Formula  Space group  Method  Bare plasma frequency ωpl [eV]  rms Fermi velocity ⟨v_F²⟩^(1/2) [×10⁵ m/s]  ρλ [×10⁻¹⁶ Ω m²]  Minimum unscreened plasma frequency [eV]  Highest plasma frequency ωp in any direction [eV]  ρλ along the most favorable axis [×10⁻¹⁶ Ω m²]
Sc₂RhAg  #123  DFT (r2SCAN)  5.53  6.03  9.95  4.63  5.92  8.78